hexagonal close-packed Ti by DFT-LDA -> electronic DOS in a window of about ±0.4 eV centered on the Fermi energy 1.272 states/eV per atom
CuPdSe₂Te₂ [P2, No. 3], SL with (m, n) = (2, 2) by GGA-PBEsol -> formation energy -0.19 eV/atom
Ca₄CdMg₃ [Im3̄m, No. 229] by HSE -> electronic DOS in a window of about ±0.4 eV centered on the Fermi energy 0.676 states/eV per atom
MnSeTe, sheet by DFT-LDA (remark: doubtful) -> WF 4.84 eV
MgPbSe₃Sn [P3m1, No. 156] by ωB97X -> calculated VBM–CBM gap 4.37 eV
Cu₃MnNi₄ [P4/mmm, No. 123] by GGA-PBEsol -> theoretical density 9.172 g cm⁻³, average nearest-neighbor distance ⟨d_NN⟩ 2.468 Å, cell length a 3.552 Å, c-axis lattice parameter 6.891 Å, average distance from Ni to its 8 nearest neighbors 2.474 Å
Co₄CuNiRu₆ [P3m1, No. 156], SL with (m, n) = (1, 1) by HSE -> calculated VBM–CBM gap 0.00 eV
AuFS [C2/m, No. 12] by HISS+SOC -> electronic DOS in a window of about ±0.4 eV centered on the Fermi energy 0.403 states/eV per atom
Al₅Co₃GeRu₃ [Cmm2, No. 35], SL with (m, n) = (1, 1) by GGA-PBEsol -> electronic DOS in a window of about ±0.4 eV centered on the Fermi energy 0.534 states/eV per atom
AgAuPd₄Sn₂ [P4/mmm, No. 123], SL with (m, n) = (1, 1) by HSE -> calculated VBM–CBM gap 0.00 eV
L12 PbPt₃ [Pm3̄m, No. 221] by rMS-RPBEl (remark: doubtful: it includes the strain energy of another functional's geometry) -> formation energy -0.04 eV/atom
AsBiLu₄Sb₂ [R3̄m, No. 166], SL with (m, n) = (1, 1) by PET-MAD-S 1.6 (machine-learned potential) -> V/N 26.6 Å^3/atom
Co₂S₂SeTe [Pm, No. 6], SL with (m, n) = (1, 1) by PBEsol+DMFT (remark: doubtful: the result may owe much to the strain of another method's geometry) -> largest long-lived d-shell local moment in the paramagnetic state 0.322 μ_B, m*/m_band 1.402
chalcopyrite BCuSe₂ by r²SCAN -> V/N 16.9 Å^3/atom
Al₄CuIr [Pmmn, No. 59], SL with (m, n) = (2, 2) by PET-OMAD-S (machine-learned potential) -> bulk modulus B 106 GPa
CaPb₂Se₃ [Immm, No. 71] by HSE -> formation energy -1.14 eV/atom